DFT results

AgMnSi2O6 [C2/c] / r²SCAN / theoretical gap between filled and empty bands at the mesh's k-points, which can be wider than the band gap (0 if under 0.1 eV): 0.00 eV
Ba1 O6 Pb1 Sn2 [Amm2], +0.8% biaxial strain parallel to (001) / rev-vdW-DF2 / energy relative to the unstrained cell: 1.400 meV/atom / mean in-plane stress, positive in tension: 2.216 GPa
Mg4 O5 Zn1 [C2/m] / r²SCAN / theoretical smallest direct gap: 4.455 eV
Si4 Ti1 W1 [Amm2] / r²SCAN / volume: 14 Å³/atom